{"formula": "TiSi₂(131) surface step H₂O(ad) → OH(ad) + H(ad) (Strukturbericht C54, Si/Ti-terminated, cell edges a < b < c)", "xc": "rev-vdW-DF2", "remark": "not checked against measurements", "energy of reaction with all species adsorbed separately [eV]": -0.64}
{"formula": "freestanding monolayer h-BN with W substituted at the N site", "xc": "rev-vdW-DF2", "remark": "such values missed their lab check", "(0/+1) defect level above the top of the valence band [eV]": 0.18, "absolute (+1/0) transition level (vacuum level = 0) [eV]": -5.80, "acceptor ionization energy (-1/0) [eV]": 3.01, "absolute (0/-1) transition level (vacuum level = 0) [eV]": -2.96}
{"formula": "hydroxylated monoclinic HfO₂(1̄11) (2.3 terminal OH and 2.3 bridging OH per nm²) with adsorbed SF₆", "case": "coverage 0.76 per nm², intact", "xc": "r²SCAN+rVV10", "shortest F-Hf bond length between adsorbate and surface [Å]": 2.59, "largest Δr(S–F) upon adsorption [Å]": 0.031}
{"formula": "loss of one O atom from adsorbed CH₂CO to the Mo(111) surface, leaving CH₂C* and O*", "xc": "harmonic transition-state theory on r²SCAN+rVV10//rev-vdW-DF2", "remark": "the same calculation in rev-vdW-DF2 missed its lab check on barriers", "log10 of the forward rate coefficient in s⁻¹ at 200 °C": 9.5, "log10 of the forward rate coefficient in s⁻¹ at 300 °C": 10.2, "log10 of the forward rate coefficient in s⁻¹ at 400 °C": 10.6, "log10 of the reverse reaction rate per site in s⁻¹ at unit coverages and 300 °C": -0.4, "log10 of the reaction probability per incident gas molecule at 300 °C": 0.0}
{"formula": "MgO", "sg": "Fm-3m", "case": "F on O's site, charge +1, no free-carrier scattering, 1e20 defects/cm³", "xc": "PBEsol (partly with r²SCAN force constants) + T-matrix and Boltzmann transport", "remark": "the same calculation in r2SCAN missed its lab check on dopants that give free carriers; the defect's scattering is probably a little low", "lattice thermal conductivity at room temperature with defect scattering from force-constant changes only [W/(m·K)]": 49.4}
{"formula": "Cu (copper)", "sg": "Fm3̄m, cubic", "case": "S at a vacancy trap site, S next to 12 Cu, including the vacancy's formation, S taken from S2 gas", "xc": "r2SCAN", "remark": "not checked against measurements", "solution energy E_sol excluding zero-point energy [eV]": 0.07, "E_sol (with ZPE) [eV]": 0.07}
{"formula": "CsCl-type IrAl(110) roughened by a compact island of about half a monolayer of its own atoms", "case": "101 Å² surface cell", "xc": "r2SCAN", "remark": "not checked against measurements; a wider cell would probably scatter more", "k∥-conserving fraction of electron reflection": 0.76, "interband share of electron reflection": 0.15}
{"formula": "gas-phase CH₄ activation by Co(CO)₂(NO) through oxidative addition to yield CoH(CH₃)(CO)₂(NO)", "xc": "transition-state theory with Eckart tunneling on PW6B95-D3(BJ)//ωB97X-D3(BJ)", "remark": "the same calculation in ωB97M-V missed its lab check on rates; spin-contaminated; may be far slower at low pressure", "log10 k at 100 °C (high-pressure limit, k in cm³ molecule⁻¹ s⁻¹)": -32.8, "log10 k at 200 °C (high-pressure limit, k in cm³ molecule⁻¹ s⁻¹)": -28.6, "log10 k at 300 °C (high-pressure limit, k in cm³ molecule⁻¹ s⁻¹)": -25.9, "log10 k at 400 °C (high-pressure limit, k in cm³ molecule⁻¹ s⁻¹)": -23.9}
{"formula": "stack of monoclinic ZrO2(010) between TiN(001) electrodes", "case": "interface 1", "xc": "HSE06", "remark": "one small model of the interface; this method failed its lab check", "barrier for electron emission from the metal Fermi level to the oxide conduction band edge [eV]": 0.57}
{"formula": "appearance of F⁺ from gaseous C₂HF₅ under electron impact (co-products: CF₃CHF + 2 e⁻)", "case": "parent molecule: pentafluoroethane", "xc": "ωB97M-V//ωB97X-D3(BJ)", "thermochemical onset at 0 K [eV]": 22.47}
{"formula": "ZnTe (zinc telluride)", "sg": "F4̄3m, cubic", "case": "shear displacement of 1/2[11̄0] across the (111) slip plane, in the shuffle set", "xc": "LDA on r²SCAN geometries", "remark": "not checked against measurements", "unstable stacking-fault energy, relaxed only along the normal [mJ/m²]": 767}
{"formula": "breaking of the Si-Si bond by HF in aqueous solution (SiGe modeled as the cluster SiH₂(OH)-Si(SiH₃)₂GeH₃)", "case": "3 further explicit waters, etchant at 1 mol/L, associative path", "xc": "ωB97M-V/C-PCM//B3LYP-D4", "remark": "this method missed its lab check; in ωB97M-V/SMD it lies below a neighboring minimum, so is no barrier from that side", "ΔG(separated reactants → H-transfer TS3) at 25 °C [kJ mol⁻¹]": 49.1}
{"formula": "AlMe3 adsorbed on α-quartz SiO2(0001) with 9.7 geminal silanols per nm²", "case": "coverage 0.70 per nm², intact", "xc": "r²SCAN+rVV10", "shortest Al-O bond length between adsorbate and surface [Å]": 2.00, "largest Δr(Al–C) upon adsorption [Å]": 0.050}
{"formula": "reaction Al(Me-amd)(CH3)2* → Al(Me-amd)(CH3)* + CH3* on Al-terminated RuAl(100)", "case": "Me-amd: N,N'-dimethylacetamidinate", "xc": "RPBE//rev-vdW-DF2", "transition-state energy relative to the adsorbed reactant [eV]": 0.57, "apparent activation energy relative to the gas-phase reactant [eV]": 0.61}
{"formula": "single iridium atom on free-standing monolayer 1H-MoS₂ with O in place of both S atoms of one column", "xc": "rev-vdW-DF2 on r²SCAN+rVV10 geometries", "remark": "the same calculation in r2SCAN+rVV10 missed its lab check", "transition-state energy for penetration relative to the free atom [eV]": 0.16, "energy of the penetration transition state referenced to the adatom on the pristine sheet [eV]": 3.62}
{"formula": "free-standing Hf₀.₅Zr₀.₅O₂ slab (parent phase: polar orthorhombic Pca21, orientation: (100), cation layers: 6)", "case": "polar axis c, Hf and Zr in alternate planes, 1×2 cell, bare, doped with 1 Ti for Hf per 51 Å² cell, dopants in the middle layers", "xc": "r²SCAN on r²SCAN+rVV10 geometries", "remark": "not checked against measurements; the doped film is only metastable", "energy of solution of rutile TiO₂ with formation of monoclinic HfO₂ [eV per Ti]": -0.025}
{"formula": "an isolated pair of neutral Li and Ir atoms", "case": "lowest electronic state found, relative to the separate atoms", "xc": "scalar-relativistic Hartree-Fock", "remark": "not checked against measurements; lacks spin-orbit coupling, which matters here", "V(r = 1.3 Å) [eV]": 8.280, "V(r = 1.4 Å) [eV]": 5.629, "V(r = 1.5 Å) [eV]": 3.847, "V(r = 1.6 Å) [eV]": 2.574, "V(r = 1.8 Å) [eV]": 0.908, "V(r = 2 Å) [eV]": -0.011}
{"formula": "V_O near the interface of Al₂O₃ with cation-terminated In₀.₅Ga₀.₅As(001)", "case": "0.8 Å into the amorphous Al2O3 from interface 2, the lower cation-terminated (001) face of In0.5Ga0.5As against Al2O3, at a site bonded to 1 Al + 1 Ga + 1 In", "xc": "HSE06", "remark": "one site in one model; one charge is only metastable; includes a wider rearrangement of the stack; this method missed its lab check; includes rebonding", "vertical charge transition level above the In₀.₅Ga₀.₅As VBM (charge +1 → 0) [eV]": 0.50, "relaxation energy after the vertical transition from charge +1 to 0 [eV]": 0.75, "offset ΔQ of the potential energy minima in the configuration coordinate diagram, +1/0 [amu^½ Å]": 4.7}
{"formula": "bare ruthenium(0001)", "case": "reaction Ru(chd)(CO)3 → Ru(chd)(CO)3* (between the inhibitors; Ru(chd)(CO)3 = tricarbonyl(1,3-cyclohexadiene)ruthenium) at a full inhibitor layer of trimethoxy(propyl)silane (bound by Si(nPr)(OMe)3 → SiC6H15O3* + ½ H2; 1.9 per nm²), 1.57 nm² cell", "xc": "optB88-vdW//r²SCAN+rVV10", "remark": "not checked against measurements; the inhibitors move aside, over an unknown barrier", "reaction energy with the products still adsorbed, referenced to the separated reactants [eV]": -1.56}
{"formula": "gaseous PH(tBu)", "case": "name: (tert-butyl)hydridophosphorus", "xc": "ωB97M-V//ωB97X-D3(BJ)", "E(cation//rearranged cation) − E(cation//neutral) [eV]": -1.72, "ΔE for anion relaxation from the neutral equilibrium structure [eV]": -0.05}
{"formula": "amorphous porous organosilicate (SiCOH) with a 2:3 molar ratio of methyl groups to silicon (Si₂₇C₁₈O₄₅H₅₄ structural model)", "case": "reaction Si-O + H2 → Si-H + H-O of one molecule with one Si-O bond, at one 1.63 Å bond picked as typical, with the attacked Si bonded to 3 O and 1 C, and the leaving O to 2 Si at an angle of 133° to the bond, in the product", "xc": "r²SCAN+rVV10", "remark": "the glass is a bond-switching model", "Si(attacked)–O(leaving) distance [Å]": 2.92, "r(Si_attacked–H_mol) for the molecule's attacking atom [Å]": 1.48, "d(H_attacking–H_transferred) [Å]": 3.17, "O(leaving)–H(transferred) distance [Å]": 0.97}
{"formula": "polar orthorhombic ZrO₂ whose cation sites are 6.25% Gd and 3.12% Si, with 1.56% of the O sites vacant to compensate", "case": "stress-free, one quasi-random Zr29Gd2SiO63 cell, uniform polarization reversal with oxygen crossing the cation planes, through Pbcm", "xc": "HSE06 on r²SCAN+rVV10 geometries", "remark": "4f levels left out", "computed electronic band gap (at the transition state) [eV]": 5.02}
{"formula": "an In vacancy with added H near the interface of amorphous HfO2 on amorphous In3GaZn2O8", "case": "3.2 Å into the amorphous In3GaZn2O8 from interface 1", "xc": "r2SCAN", "remark": "one site in one model; this method missed its lab check", "O–H separation at charge state 0 [Å]": 0.980, "harmonic O-H bond-stretching frequency, q = 0 [cm⁻¹]": 3462, "anharmonic O–H stretching frequency, charge state 0 [cm⁻¹]": 3210, "harmonic vibrational frequency of the O-D stretch, charge 0 [cm⁻¹]": 2520, "anharmonically corrected O-D stretch wavenumber for charge state 0 [cm⁻¹]": 2388}
{"formula": "HCO(ads) → CO(ads) + H(ads) on Si-terminated NbSi₂(101̄2)", "xc": "rev-vdW-DF2", "remark": "not checked against measurements", "energy of reaction with all species adsorbed separately [eV]": -0.23}
{"formula": "amorphous gallium-zinc oxide (1:1 Ga:Zn)", "case": "O atom (bonded to 3 Ga at 1.83 to 2.00 Å), defect-free, quenched sample 1", "xc": "r2SCAN", "remark": "such values missed their lab check; a learned potential made the glass", "C_Q (e²qQ/h) of ¹⁷O [MHz]": 5.73, "ηQ": 0.32}
{"formula": "Bi on Ga's site in free-standing monolayer GaSe", "xc": "r²SCAN+rVV10", "remark": "a lower bound, as the guest's own compounds aren't counted; not checked against measurements", "defect formation energy in the neutral charge state, Ga-rich limit, elemental solid Bi reference [eV]": 2.34, "defect formation energy in the neutral charge state, Se-rich limit, elemental solid Bi reference [eV]": 1.08}
{"formula": "alpha-aluminum oxide", "sg": "R3̄c, rhombohedral", "case": "S(O), neutral, averaged over directions", "xc": "r²SCAN + T-matrix and Boltzmann transport", "remark": "this method missed its lab check", "critical defect concentration for a 10% drop in κL at room temperature [per cm³]": 5.9e+19}
{"formula": "non-crystalline HfO₂ layer over a non-crystalline SiO₂ underlayer", "case": "O atom (bonded to 3 Hf at 2.04 to 2.09 Å; 2.2 Å from the defect's centre; 5.2 Å into the amorphous HfO2 from the interface) at an O vacancy (charge +1; spin moment 1 μB; 5.5 Å into the amorphous HfO2 from the interface) in a stack", "xc": "r²SCAN ΔSCF on HSE06 geometries", "remark": "atoms' shifts narrowly missed their lab check; one small model of the interface; the mean of any spin-split line", "EB − ⟨EB⟩ for O 1s (average taken inside the amorphous HfO₂ without the defect) [eV]": 0.21}
{"formula": "pair of neutral Zr and Te atoms in vacuum", "case": "lowest electronic state found, spin-unrestricted", "xc": "scalar-relativistic r²SCAN", "S² expectation value at an internuclear distance of 0.8 Å": 0.00, "S² expectation value at an internuclear distance of 0.9 Å": 0.00, "S² expectation value at an internuclear distance of 1 Å": 0.00, "S² expectation value at an internuclear distance of 1.1 Å": 0.00, "S² expectation value at an internuclear distance of 1.2 Å": 2.01, "S² expectation value at an internuclear distance of 1.3 Å": 2.01}
{"formula": "pair of neutral In and Ba atoms in vacuum", "case": "lowest electronic state found, relative to the separate atoms", "xc": "scalar-relativistic PBE0", "remark": "not checked against measurements", "V(r = 1.4 Å) [eV]": 63.48, "V(r = 1.5 Å) [eV]": 44.75, "V(r = 1.6 Å) [eV]": 31.68, "V(r = 1.8 Å) [eV]": 15.92, "V(r = 2 Å) [eV]": 7.907, "V(r = 2.2 Å) [eV]": 3.789}
{"formula": "AlN (aluminum nitride)", "sg": "F4̄3m, cubic", "case": "(111) intrinsic stacking fault", "xc": "r2SCAN", "fault energy per unit area [mJ/m²]": -165, "unrelaxed fault energy [mJ/m²]": -158}
{"formula": "aqueous cleavage of the Sn-O bond of Sn(CH3)(OH)2-OSn(OH)2CH3 (a cluster model of a tin-oxo resist) by HF2⁻ with NH4⁺", "case": "3 further explicit waters, etchant at 1 mol/L, its parts already together, a path on which the metal first binds the new group", "xc": "ωB97M-V/SMD//B3LYP-D4", "remark": "this method missed its lab check; the metal has fewer neighbors than in many solids, so may react far more easily than its film; the metal may hold too few waters; ωB97M-V's barriers on metals are below measured ones; forms with a further bridge, which can be much lower, were left out", "gas-phase electronic component of the free-energy barrier at 25 °C [kJ mol⁻¹]": 76.8, "continuum solvation correction ΔΔG_solv to the free-energy barrier at 25 °C [kJ mol⁻¹]": -31.0, "zero-point correction to the Gibbs free energy barrier at 25 °C [kJ mol⁻¹]": -3.2, "thermal enthalpy part of the Gibbs energy barrier at 25 °C [kJ mol⁻¹]": 0.1, "entropy correction (-TΔS) to the Gibbs activation energy at 25 °C [kJ mol⁻¹]": -2.2}